crystal & space group & system & theory & remark & calculated E$_{g}$ [eV] & lab value \\
\hline
Sc$_{8}$TeS$_{3}$ & I4mm, tetragonal & - & mBEEF & - & 0.00 & - \\
ZrSe$_{3}$ & P2$_{1}$/m, monoclinic & +1.6% uniaxial deformation along [001] & v2-sregTM & - & 0.67 & unstrained ZrSe3 (ZrSe3 type, P21/m): optical gap = 1.25 eV \\
Sr$_{2}$Sn$_{2}$SeS$_{3}$ & I4/mmm, tetragonal & - & HSE06 & - & 0.33 & - \\
Nb$_{2}$TaSiGe$_{5}$ & C2, monoclinic & - & PBEsol+DMFT & - & 0.00 & - \\
C$_{2}$H$_{2}$N$_{6}$O$_{4}$ & P2$_{1}$/c, monoclinic & under 4 GPa & rVV10 & - & 2.70 & - \\
LaNiO$_{6}$Cl & P312, trigonal & - & HISS & not the ground state & 4.75 & - \\
BeHg$_{2}$Zn$_{2}$S$_{5}$ & C222$_{1}$, orthorhombic & - & HSE12s & - & 1.84 & - \\
Y$_{2}$PdGe$_{6}$ & Amm2, orthorhombic & - & PBEsol & - & 0.00 & - \\
TiPt$_{2}$S$_{6}$ & R-3, rhombohedral & under 6 GPa & B3PW91 & - & 1.22 & - \\
HfTiVS$_{6}$ & P312, trigonal & - & r²SCAN+rVV10 & - & 0.00 & - \\
InTa3Bi5 & P6/mmm & -3% biaxial strain in the (10-10) plane, other dimensions held & HSE06 & - & 0.00 & - \\
Li2ZrBr6 & P-31m & - & HSE06+D3(BJ) & - & 3.80 & - \\